## Al$_2$Si$_5$C$_5$N$_2$ (R3m, No. 160)
r2SCAN results
shear modulus G: 175 GPa
Young's modulus E: 416 GPa

## Mg$_2$ZrTa$_2$O$_9$ (R$\bar{3}$c, No. 167)
HSE06 results
computed smallest direct gap: 5.66 eV
computed E$_{gap}$ with SO coupling: 5.58 eV
crystallographic density D$_x$: 6.62 g/cm³
E$_{hull}$ (compound itself excluded from the hull): 55 meV/atom

## Mg$_3$Ni$_4$O$_8$ (R$\bar{3}$m, No. 166), temperature: 300
r2SCAN+U results
remark: without scattering by spins
largest principal value of the r2SCAN+U BTE lattice thermal conductivity tensor at 300 K: 14.69 W/(m K)
average lattice thermal conductivity of the isotopically pure crystal at 300 K (BTE, r2SCAN+U): 14.89 W/(m K)
a-axis lattice thermal conductivity κ$_{lat}$ at 300 K (r2SCAN+U, phonon BTE): 14.69 W/(m K)
r2SCAN+U phonon thermal conductivity in the b direction at 300 K from the Boltzmann transport equation: 14.69 W/(m K)
lattice thermal conductivity along the c axis at 300 K (BTE, r2SCAN+U): 14.11 W/(m K)

## BaCa$_2$MgCd$_5$AsP$_5$ (Cm, No. 8)
r2SCAN results
magnetic moment: 0.00 μB/atom

## Li3Co4Si8 (Pm-3m), (211) surface, no spin
PBEsol results
γ$_{surf}$: 1.29 J m⁻²

## Cs$_2$SnTe$_3$ (C2/m, No. 12)
HSE06 results
formation energy: -0.84 eV/atom

## CsBa$_2$Pd$_2$Si$_{15}$ (F$\bar{4}$3m, No. 216)
r2SCAN, with independent particles results
film extinction coefficient at 365 nm: 2.61
film refractive index at 365 nm: 3.72

## indium oxide (In$_2$O$_3$) (Pbcn, No. 60), (1 1 1) face
r2SCAN results
γ$_{surf}$: 1.47 J m⁻²

## Fe$_6$Ge$_{16}$Si$_3$ (R$\bar{3}$m, No. 166)
r2SCAN results
remark: the magnetic order is undecided
largest atomic magnetic moment: 2.78 μ_B
magnetisation μ$_{0M}$: 0.32 T
abs(P(E$_F$)): 5 %
energy gain of the FM state over the most stable alternative spin configuration: 0.0 meV per magnetic atom

## molybdenum trifluoride (MoF$_3$) (R$\bar{3}$c, No. 167), temperature: 300
Boltzmann equation in r2SCAN+U results
remark: without scattering by spins
average lattice thermal conductivity at 300 K from the Boltzmann transport equation with r2SCAN+U: 9.16 W/(m K)
lattice thermal conductivity along the least conductive direction at 300 K (r2SCAN+U): 7.32 W/(m K)
maximum-to-minimum directional phonon thermal conductivity ratio at 300 K from r²SCAN+U: 1.8

## germanium nitride (Ge$_3$N$_4$) (I$\bar{4}$3d, No. 220), (1 1 0) face
r2SCAN results
γ$_{surf}$: 1.95 J m⁻²

## VSiO$_3$ (R$\bar{3}$, No. 148)
r2SCAN+U results
largest atomic magnetic moment: 2.13 μ_B
magnetisation μ$_{0M}$: 0.00 T
energy gain of the FM state over the most stable alternative spin configuration: -339.8 meV per magnetic atom

## spinel MgRh$_2$O$_4$, temperature: 300, mass of: Rh, mass: 58.9
Boltzmann equation in r2SCAN, with Rh's mass set to 58.9 results
Tr(κ$_{ph}$)/3 at T = 300 K from the phonon Boltzmann equation at the r2SCAN level, with one atomic species assigned a different mass: 59.43 W/(m K)
r2SCAN Boltzmann-transport lattice thermal conductivity κ$_l$ along the best-conducting direction at 300 K after mass substitution on one element: 59.43 W/(m K)
lattice thermal conductivity along the least conductive direction at 300 K (BTE, r2SCAN, one element's atomic mass modified): 59.43 W/(m K)
κ$_{lat}$ anisotropy ratio (max/min) at 300 K from the r2SCAN phonon BTE with mass substitution on a single element: 1.00
mean phonon thermal conductivity of the isotopically pure crystal at 300 K from the Boltzmann transport equation in r2SCAN, with the mass of one element altered: 60.19 W/(m K)
mean relative phonon linewidth at 300 K (BTE, r2SCAN, one element's mass changed): 0.42 %

## MgAlAsSe (R3m, No. 160)
r2SCAN+rVV10 results
crystallographic density D$_x$: 3.51 g/cm³
E$_{hull}$ (compound itself excluded from the hull): 67 meV/atom
E$_{coh}$ per atom: 3.80 eV/atom

## vanadium(III) oxyfluoride (VOF) (I4/m, No. 87), temperature: 300
r2SCAN+U results
remark: without scattering by spins
largest principal value of the r2SCAN+U BTE lattice thermal conductivity tensor at 300 K: 26.63 W/(m K)
average lattice thermal conductivity of the isotopically pure crystal at 300 K (BTE, r2SCAN+U): 13.76 W/(m K)
a-axis lattice thermal conductivity κ$_{lat}$ at 300 K (r2SCAN+U, phonon BTE): 7.32 W/(m K)
r2SCAN+U phonon thermal conductivity in the b direction at 300 K from the Boltzmann transport equation: 7.32 W/(m K)
lattice thermal conductivity along the c axis at 300 K (BTE, r2SCAN+U): 26.63 W/(m K)

## GaSBr (Pmn2$_1$, No. 31)
HSE06+D3 results
computed smallest direct gap: 3.41 eV
crystallographic density D$_x$: 4.05 g/cm³
E$_{hull}$ (compound itself excluded from the hull): -25 meV/atom